Simulation summary

Compound & Case & Method & Remark & CQ(⁴⁷Ti) [MHz] \\
\hline
rutile TiO2 & Pd-for-Ti substitution, charge +2, spin 1, about Cs symmetry, nucleus: Ti with 6 O at 1.82 to 2.18 Å, 2.18 Å from the atom with the most spin, mean of 2 alike & PBEsol on HSE06 geometries & not checked against measurements; a lower, rearranged state exists & -13.0 \\